Computed values

Compound; Space group; System; Method; Remark; E_form [eV]
HfZrN2; P-3m1; neutral vacant N site (next to 6 Zr), 36-atom cell, from the pure elements; DFT (PBE); doubtful: it includes the strain energy of another functional's geometry; 3.17
NbW3S8; Pmm2; neutral vacant W site (site 2 of 3), 24-atom cell, from the pure elements; rev-vdW-DF2; doubtful: it includes the strain energy of another functional's geometry; 6.17